Calculated properties

When the C-Na pair (C(Si)–Na(i)) in alpha-quartz silica [P3221] (charge 0, C1 symmetry, local vibrational mode: the highest of 2, mainly a stretch of O-C) is calculated with HSE06 at r2SCAN's lattice (remark: its lab check passed, but had no case like this), the harmonic wavenumber is 1387 cm-1.